First-principles data

| Formula | Case | Functional | Remark | Log10 of the uptake rate on TiN(100) over that on SiO2 (150 °C) | Log10 of the uptake rate on TiN(100) over that on SiO2 (250 °C) |
|---|---|---|---|---|---|
| bare TiN(100) versus amorphous SiO2 with 4.1 OH per nm² | initial uptake of bis(tert-butylimido)bis(dimethylamido)molybdenum after the inhibitor 3-hexyne (100 Pa; a full layer wherever it stays), precursor at 10 Pa | transition-state theory on rev-vdW-DF2//r2SCAN+rVV10 (no better than guessing on published processes) | this method missed its lab check on sticking probabilities; first steps on ideal surfaces, not a film's selectivity; one patch of a glass that a learned potential made; the slab has a lower form; this approach missed its lab check on selectivity; uptake on SiO2 may be too high; uptake on TiN(100) is rough | 0.0 | 0.0 |